formula & symmetry & case & method & result & expt. \\
\hline
Na$_{2}$RbSe$_{4}$Ta & I-42m, #121 & (100) surface plane, 3.8 Å slab & PET-MAD-S 1.6 (machine-learned potential) & surface energy per unit area 0.27 J m-2 & - \\
SrMgIn3 & I-4m2 & (100) surface, 9.3 Å film & DFT (r2SCAN) & average distance from each atom to its closest neighbor 3.006 Å; slab thickness between the outermost nuclei 7.798 Å; closest atom–atom distance 2.839 Å & - \\
Co$_{4}$Ge$_{6}$Hf & I-42m, #121 & (100) surface plane, 9.2 Å slab & HSE03 & vacuum work function 4.47 eV & - \\
Ag$_{4}$BaMg$_{6}$ & P-6m2, #187 & - & r2SCAN+SOC & density of states within about 0.4 eV of the Fermi energy 0.513 states/eV per atom & - \\
B$_{4}$CrTa & P6/mmm, #191 & (11-20) surface plane, 9.2 Å slab & DFT-PBEsol & density of states within about 0.2 eV of the Fermi energy 0.444 states/eV per atom; spin polarization near the Fermi level 3.25 %; max. atomic spin moment m$_{s}$ 1.161 Bohr magnetons & - \\
stannite Cu$_{2}$GeHgS$_{4}$ & - & Ag$_\text{Hg}$, 1 of 4 replaced & hybrid DFT (HSE06) & theoretical largest eigenvalue gap in the neighborhood of the Fermi level 1.190 eV; theoretical energy separation between the highest filled and lowest empty states 0.000 eV & undoped Cu2GeHgS4 (high-temperature orthorhombic, Pmn21): band gap 1.6 eV \\
Hf4S3Se4Te & P3m1 & - & r2SCAN+D3(BJ) & density of states within about 0.4 eV of the Fermi energy 0.185 states/eV per atom & - \\
A15 InNb$_{3}$ & - & Pb$_\text{In}$, 1 of 8 replaced & DFT-PBEsol & density of states within about 0.4 eV of the Fermi energy 1.292 states/eV per atom & - \\